cubic Fe4GaSb12 (Im-3, cubic)
functional: DFT (r2SCAN)
mean atomic volume: 23 Å³ per atom

monoclinic Ge2IBr3 (C2/m, monoclinic)
functional: r²SCAN+rVV10
mean atomic volume: 32 Å³ per atom